DFT results

Q: What does r2SCAN+rVV10 give for a Si atom (in SiH; bonded to H, and to 3 Ru of the surface) of reacted SiH3 (split into SiH (on Ru) and 2 × H (on Ru)) on pristine Ru(0001) (adsorbed at a surface density of 0.99 × 10¹⁴ per cm²) (remark: other products may be lower)?
A: The length of the Si–H bond is 1.49 Å, the shortest Si–Ru_surf bond distance is 2.34 Å, the max. Si-Ru bond length (adsorbate-substrate) is 2.37 Å and the Δz above the uppermost heavy atom of the adsorbate-free surface is 1.8 Å.